DFT results

* cubic VRh$_{3}$ intermetallic (space group No. 221), +1.6% biaxial (001) strain at constant perpendicular cell length: GGA-PBEsol (remark: doubtful: the average over energy may be far from the value at the Fermi level itself, and can even change the other way) density of states within about 0.2 eV of the Fermi level 0.621 states/eV per atom
* TiCo5 (space group F-43m): LAK (remark: doubtful) density of states within about 0.2 eV of the Fermi level 0.952 states/eV per atom, spin polarisation near the Fermi level -43.23 %, largest spin moment on one atom 2.004 μB
* tetragonal Mn$_{4}$FeAl$_{5}$ intermetallic (space group No. 123): GGA-PBEsol density of states within about 0.2 eV of the Fermi level 0.686 states/eV per atom, spin polarisation near the Fermi level -5.77 %, largest spin moment on one atom 2.220 μB, magnetocrystalline anisotropy (positive for an easy axis) 0.077 meV/atom, magnetocrystalline anisotropy per volume (positive for an easy axis) 0.988 MJ/m³, orbital moment of the most magnetic element 0.033 μB
* tetragonal CdTiGa$_{2}$ intermetallic (space group No. 123): TM density of states within about 0.2 eV of the Fermi level 0.336 states/eV per atom, mean Fermi velocity 6.290 10⁵ m/s